The band of the O-H stretch of hydrogen-bonded OH bonded to Hf and Si (one mode per cell) at the reacting site before the step O-HfCl3* + H2O → O-HfCl2(OH)* + HCl (earlier: HfCl4 binds at O-H and loses Cl as HCl) on α-cristobalite SiO2(101) with 4.9 single silanols per nm² (1.6 nm² cell) was studied in r²SCAN+rVV10 (remark: such values missed their lab check in r2SCAN+rVV10; rough for a hydrogen-bonded group), where its anharmonic wavenumber (Morse estimate) equals 3326 cm-1. interstitial O in amorphous InGaZnO4 of low density (5.24 g/cm³) (at a site where it rests at charge 0 as a peroxide ion, with O bonded to Ga at 1.94 Å, Ga at 1.97 Å, and O bonded to Zn at 1.97 Å, In at 2.34 Å) was studied in HSE06 (relaxed in HSE06) (remark: a learned potential made the glass; not checked against measurements, and a related check on crystals missed; one site in one model; includes a lasting rearrangement of the glass), where its effective correlation energy U equals -0.24 eV.